Calculated properties

## zinc-blende InP (F$\bar{4}$3m), B incorporated on the P sublattice (BP), q = -2, no scattering by free electrons or holes
PBEsol (partly with r²SCAN force constants) + T-matrix and Boltzmann transport results
remark: the same calculation in r2SCAN missed its lab check on dopants that give free carriers; the defect's scattering is probably a little low
defect density threshold for 10% suppression of κ$_{ph}$ at T = 300 K: 1.2e+19 per cm³
defect density threshold for 50% suppression of κ$_{ph}$ at T = 300 K: 2.1e+20 per cm³

## TiN (Fm-3m), open step along [11-2] on the N-ended (111) surface, unreconstructed, one layer high, from the vicinal (153) surface with terraces 4.5 Å wide, second lowest-energy edge termination in PBEsol at midway chemical potentials, whose least coordinated atom is N with 2 neighbours, stoichiometric, for the N atom with 5 neighbours within 2.53 Å
PBEsol results
outward relaxation perpendicular to the vicinal surface relative to the bulk-terminated position: -0.11 Å
mean bond-length relaxation (d − d$_{bulk}$)/d$_{bulk}$: 0.8 %

## bare TiN(100) versus amorphous SiO2 with 4.1 OH per nm², initial uptake of trimethylaluminium with no inhibitor, precursor at 10 Pa
transition-state theory on r²SCAN+rVV10 (no better than guessing on published processes) results
remark: this method missed its lab check on sticking probabilities; first steps on ideal surfaces, not a film's selectivity; one patch of a glass that a learned potential made; the slab has a lower form; this approach missed its lab check on selectivity; uptake on TiN(100) may be too high
lg of the uptake rate on TiN(100) relative to that on SiO$_2$, at 150 °C: 0.0
lg of the uptake rate on TiN(100) relative to that on SiO$_2$, at 250 °C: 0.0

## product-side complex on the gas-phase ligand-exchange pathway from Si(OCH$_3$)$_4$ + Al(CH$_3$)$_3$ to Si(CH$_3$)(OCH$_3$)$_3$ + Al(CH$_3$O)(CH$_3$)$_2$, total electron spin 0
ωB97X-D3(BJ) results
silicon–oxygen distance for the bond that the reaction cleaves: 2.77 Å
Mayer bond order for the silicon–oxygen bond that undergoes cleavage in the reaction: 0.07
aluminum–carbon distance for the bond that the reaction cleaves: 3.75 Å
Mayer bond order for the aluminum–carbon bond that undergoes cleavage in the reaction: 0.00
d(Si–C) for the bond formed by the reaction: 1.85 Å
MBO(Si–C) for the bond formed during the reaction: 1.19

## clean Mo(110), Mo(C6H6)2 adsorbed on a full inhibitor layer of (dimethylamino)trimethylsilane (bound by SiMe3(NMe2) → SiC5H14N* + ½ H2; 2.0 per nm²), less one molecule per cell,, 1.54 nm² supercell
transition-state theory on rev-vdW-DF2//r²SCAN+rVV10 results
remark: not checked against measurements; a structure isn't fully relaxed; with estimated vibrations
Arrhenius activation energy E$_a$,des for desorption of the intact molecule, T = 250 °C: 2.97 eV
log10 of the molecular desorption rate constant in s⁻¹ at 150 °C: -17.6
log10 of the molecular desorption rate constant in s⁻¹ at 250 °C: -10.8
log10 of the molecular desorption rate constant in s⁻¹ at 350 °C: -6.3

## W (Im$\bar{3}$m), C interstitial defect (C$_{i}$), energetically preferred site, C with 6 neighboring W
r²SCAN results
C LVM energy (lowest of 3 modes, fixed host): 67 meV
ħω_2 of C in the frozen host (ω$_1$ ≤ ω$_2$ ≤ ω$_3$): 67 meV
highest vibrational mode energy ħω of C (host atoms fixed): 126 meV

## CrB-type ZrSi
rev-vdW-DF2 results
highest phonon wavenumber, LO-TO splitting not included: 410 cm⁻¹
ZPE: 0.046 eV/atom
molar vibrational entropy at 298 K (per mole of formula units): 48.2 J/(mol K)

## elementary step CHCHCHCCH* → CHCHCHC* + CH* over (Ni,Si)-terminated NiSi(010) indexed with b < a < c
r²SCAN+rVV10//rev-vdW-DF2 results
remark: not checked against measurements; the surface itself rearranges
reaction energy with each species adsorbed separately: -0.55 eV

## alpha-quartz SiO2 (P3221), C on Si's site next to a vacancy of O, charge -1, spin 1/2, about C1 symmetry, nucleus: O with 2 Si at 1.62 to 1.65 Å, 3.08 Å from the atom with the most spin
HSE06 results
isotropic hyperfine parameter a for ¹⁷O: -8.03 MHz
¹⁷O axial hyperfine parameter b with A∥ = a + 2b: -0.96 MHz
oxygen-17 quadrupole coupling constant (QCC): -6.32 MHz
quadrupolar asymmetry parameter η$_Q$: 0.13
∫(ρ↑ − ρ↓) dV over the atom's Voronoi cell: 0.009 electrons
l = 0 projected spin population in the atom's PAW sphere: 0.001 electrons

## gaseous GaHMe, name: hydrido(methyl)gallium
PBE0-D3(BJ)//ωB97X-D3(BJ) results
remark: not checked against measurements
vertical ionization potential: 7.47 eV
adiabatic ionization energy: 6.43 eV
EA_vert: 0.52 eV
adiabatic electron affinity E$_{ea}$: 0.95 eV
first VDE of the corresponding monoanion: 1.26 eV

## α-Al2O3 (R-3c), C on Al's site next to Si on Al's site, charge 0, C3 symmetry
HSE06 at r²SCAN's lattice results
interatomic distance d_C–O from the defect C, averaged over 3 adjacent O atoms: 1.484 Å
interatomic distance d_Si–O from the defect Si, averaged over 3 adjacent O atoms: 1.757 Å

## Cl-passivated Si(100)-2×1 with each dimer atom bonded to one Cl, reaction SiH3Me → SiH2Me* + H* (opening one of the surface's Si-Si bonds; SiH3Me = methylsilane), 1.18 nm² supercell
HSE06-D3(BJ)//r²SCAN+rVV10 results
remark: r2SCAN+rVV10 missed its lab check on barriers; a higher saddle may lie on the way
activation energy from the adsorbed state: 2.10 eV
E$_{TS}$ relative to the separated reactants: 1.87 eV

## monolayer MoS2, with one top S in 16 missing, etch step SOCl2(g) → Cl (on 3 Mo) + SOCl (near the surface, with no covalent bond to it) (SOCl2 breaking its S-Cl bond), 1.40 nm² surface cell
r²SCAN+rVV10 results
remark: so low a frequency is only rough
TS imag. freq. (lower limit): 126 cm⁻¹

## single F-for-O substitution in an amorphous oxide with cation composition In:Ga:Zn = 2:1:2, O site originally coordinated by Zn (1.98 Å) and two In (2.08 and 2.09 Å)
DD-PBE0 results
remark: a learned potential made the glass; not checked against measurements; one site in one model
(−1/+1) CTL below the CBM: -0.47 eV

## amorphous phase of In-Ga-Zn-O with 1:3:2 cation stoichiometry, In atom (bonded to 5 O; 3.02 Å from the defect) at an O vacancy holding one H (charge -1; as H on metal; the missing O was bonded to 2 In, 1 Ga and 1 Zn; nearest metals Ga at 1.8 Å, In at 1.9 Å, Zn at 2.6 Å, In at 3.0 Å and Ga at 3.6 Å)
LAK on r²SCAN geometries results
remark: such values missed their lab check, which had only other elements; a learned potential made the glass; it may ionize in a larger cell; metals trap two of the electrons, and in HSE06 such forms are almost never as stable as charge +1
¹¹⁵In nuclear quadrupole coupling constant (C_Q): -385 MHz

## carbon substituting for a single silicon atom 3.5 Å beneath the nickel-terminated (100) surface of delta-Ni$_2$Si, crystal axes b, a, c in order of increasing length
rev-vdW-DF2 results
remark: this method missed its lab check on pure metals; the clean slab may be magnetic
substitution energy of C for Si (C referenced to gas-phase CH$_4$ minus 2 H$_2$, Si to solid Si): 4.17 eV

## amorphous GaZnO_x (Ga/Zn = 1/1), Zn atom (neighbours O at 1.91, 1.94 and 1.97 Å; nearest metal Ga at 2.91 Å; 1.96 Å from the defect) at an O vacancy (charge +1; the missing O was bonded to 2 Ga and 1 Zn; nearest metals Ga at 1.8 Å, Zn at 2.0 Å, Ga at 2.7 Å, Ga at 3.5 Å and Ga at 3.6 Å)
HSE06 on r²SCAN geometries results
remark: not checked against measurements; a learned potential made the glass; the isotropic part lacks core polarization; this form is never the stable one in HSE06
⁶⁷Zn isotropic hyperfine parameter A$_{iso}$: 54.5 MHz
principal ⁶⁷Zn hyperfine coupling constant of smallest magnitude: 49.4 MHz
principal ⁶⁷Zn HFCC (middle in magnitude): 50.5 MHz
principal ⁶⁷Zn HFCC (largest in magnitude): 63.7 MHz

## N on O's site in amorphous In2O3, at an O site originally bonded to In at 2.04 Å, In at 2.05 Å, In at 2.10 Å
r²SCAN results
remark: a learned potential made the glass; not checked against measurements, and a related check on crystals missed; one site in one model; may include the glass's own relaxation
(−1/+1) CTL above the VBM: 1.29 eV

## bare Ge(100) in the p(2×2) buckled-dimer reconstruction, reaction PH3 → PH2* + H*, 10 Pa gas pressure, 1.28 nm² cell
transition-state theory on r²SCAN+rVV10 results
remark: this method missed its lab check on sticking probabilities; a by-product's leaving isn't counted; a lower path may exist; the product can fall back, so it assumes a further step that takes 1 s
log10 of net reaction events per site per second at 150 °C, disregarding competing reactions: 4.1
log10 of net reaction events per site per second at 250 °C, disregarding competing reactions: 1.7
log10 of net reaction events per site per second at 350 °C, disregarding competing reactions: -0.3
log10 of net reaction events per site per second at 450 °C, disregarding competing reactions: -1.8

## gas-phase DI channel e⁻ + SiF$_2$(NiPr$_2$) → 2e⁻ + SiF(NiPr$_2$)⁺ + F
PBE0-D3(BJ)//ωB97X-D3(BJ) results
remark: not checked against measurements
reaction threshold energy from thermochemistry at 0 K: 12.67 eV

## appearance of F⁺ from gaseous MoF$_5$(OH) under electron impact (co-products: MoF$_4$(OH) + 2 e⁻)
PBE0-D3(BJ)//ωB97X-D3(BJ) results
remark: not checked against measurements
reaction threshold energy from thermochemistry at 0 K: 20.82 eV

## amorphous GaZnO_x (Ga/Zn = 2/1), O atom (neighbours Ga at 1.85 Å (which has 4 O), Ga at 1.87 Å (3 O), Zn at 2.17 Å (6 O); 2.92 Å from the defect) at an O vacancy (charge 0; the missing O was bonded to 2 Ga and 1 Zn; nearest metals Ga at 1.5 Å, Ga at 1.7 Å, Zn at 2.2 Å, Ga at 3.2 Å and Ga at 3.3 Å)
HSE06 ΔSCF on r²SCAN geometries results
remark: not checked against measurements; a learned potential made the glass
O 1s BE shift vs. mean O BE of the defect-free film: -0.58 eV

## reaction of HCl with GeCl$_3$–OGeH$_3$ (model compound for GeO$_2$) that cleaves the Ge–O linkage in aqueous solution, 3 additional explicit water molecules, 1 M preassociated etchant, associative pathway
LC-ωPBE-D3(BJ)/SMD//B3LYP-D4 results
remark: this method missed its lab check
Gibbs free energy barrier at 25 °C (largest rise from the reactants or any preceding minimum): 55.8 kJ/mol
log10 of the pseudo-first-order Eyring rate constant per bond in s⁻¹ at 25 °C and 1 mol/L preassociated etchant: 3.0

## gas-phase dissociative ionization e⁻ + AlH(OSiMe3) → AlH + OSiMe3⁺ (rearranged) + 2 e⁻
PBE0-D3(BJ)//ωB97X-D3(BJ) results
remark: not checked against measurements
reaction threshold energy from thermochemistry at 0 K: 10.29 eV

## ZrN (Fm$\bar{3}$m), Na impurity, rich limits from the elemental reference phases or the onset of spontaneous vacancy formation, neglecting secondary compound phases
optB86b-vdW on r²SCAN geometries results
remark: not checked against measurements
activation energy for interstitial diffusion at equilibrium under Zr-rich conditions, referenced to the most stable site: 8.03 eV
activation energy for interstitial diffusion at equilibrium under N-rich conditions, referenced to the most stable site: 10.85 eV

## amorphous In-Ga-Zn oxide (In:Ga:Zn = 1:2:1), H atom (neighbours Ga at 1.58 Å (which has 3 O); nearest O at 2.45 and 2.64 Å) at an O vacancy holding one H (charge 0; as H on metal; the missing O was bonded to 2 Ga and 1 Zn; nearest metals Ga at 1.6 Å, Zn at 2.1 Å, Ga at 2.3 Å, Ga at 3.1 Å and Zn at 3.1 Å)
LAK on r²SCAN geometries results
remark: not checked against measurements; a learned potential made the glass; this form is never the stable one in HSE06
A$_{iso}$(¹H): 37.5 MHz
smallest-magnitude principal value of the ¹H hyperfine tensor: 34.2 MHz
principal value of A(¹H) with the second-largest magnitude: 35.6 MHz
strongest principal hyperfine coupling to the hydrogen-1 nucleus: 42.5 MHz

## hydroxylated monoclinic HfO2(-111), with 2.3 terminal OH and 2.3 bridging OH per nm², C atom (in C12H14Hf; bonded to 3 C and Hf; C-C 1.41 to 1.49 Å, C-Hf 2.62 Å) of the adsorbed product of the step O-H* + O-Hf(MeCp)2(OMe)* → (O)2Hf(MeCp)2* + MeOH (earlier: Hf(MeCp)2Me(OMe) binds at O-H and loses Me as CH4), coverage 0.76 per nm²
r²SCAN on r²SCAN+rVV10 geometries results
remark: the product may have lower forms
net Bader charge of the carbon atom in the ground state: -0.09 e
q$_{Bader}$(C) with the core hole (hole charge included): -1.24 e
Bader electron gain ΔN of the adsorbate in response to core ionization (overestimates the transferred charge): 0.17

## intermediate IM2 in the attack of H$_2$SO$_4$ on Si(OH)$_2$F-OSiH$_3$ (a molecular model of SiO$_2$) leading to Si–O cleavage in water, 3 further explicit waters, etchant at 1 mol/L, its parts already together, associative path; at this point: adduct
B3LYP-D4/C-PCM results
internuclear distance of the scissile Si–O bond to the leaving group: 1.917 Å

## aqueous-phase Si–H hydrolysis by H2O in the SiH(SiH$_3$)$_2$-H cluster model of Si, direct mechanism in pure water, no adduct, 3 extra explicit H2O, alternative to the lowest-energy path found
ωB97M-V/C-PCM//B3LYP-D4 results
remark: this method missed its lab check
Gibbs free energy barrier at 25 °C (largest rise from the reactants or any preceding minimum): 138.4 kJ/mol

## the gas-phase ion-pair formation e⁻ + C2H3Cl → CHCl⁺ + CH2⁻ + e⁻, parent molecule: chloroethylene
B2GP-PLYP-D3(BJ)//ωB97X-D3(BJ) results
remark: not checked against measurements
reaction threshold energy from thermochemistry at 0 K: 15.50 eV

## Al_In + H near the interface of amorphous HfO$_2$ on amorphous In$_3$GaZn$_2$O$_8$, in the amorphous In$_3$GaZn$_2$O$_8$, 3.3 Å away from interface 1
HISS results
remark: one site in one model; not checked against measurements
passivation energy with respect to molecular H$_2$ for E$_F$ at midgap of amorphous In$_3$GaZn$_2$O$_8$ (exothermic < 0): -1.56 eV

## Ruddlesden-Popper phase Ca$_3$Zr$_2$O$_7$, (001) film at -2% biaxial strain, space group Cmc21, the ideal Ruddlesden-Popper cell's axes a ≤ b, single domain at 0 K and fixed strain
r²SCAN+rVV10 with PBEsol's Born charges and ε∞ results
remark: not checked against measurements
isotropic average of the static dielectric tensor: 25.5
through-thickness static relative permittivity: 26.7
total (electronic + ionic) dielectric constant along a: 24.9
static dielectric constant along b: 24.9
static k value in the c direction: 26.7